Simulation summary

Formula & Symmetry & Method & Remark & Mixing energy relative to BeSe and BeS in the P4/nmm structure [meV/atom] \\
\hline
Be2SeS & Imma & PBEsol+D3(BJ) & doubtful: it includes the strain energy of another functional's geometry & 1.830 \\
Be4SeS3 & I4mm & DFT-r2SCAN & doubtful: it includes the strain energy of another functional's geometry & 2.711 \\